Simulation summary

Task: estimate the DFT-r2SCAN result for rhombohedral LaFe6Pd2TlSb24 (R-3).
Answer: calculated electronic band gap 0.36 eV

Task: estimate the DFT-HSE06 result for tetragonal Be4SiO3N2 (I-4m2).
Answer: calculated electronic band gap 5.77 eV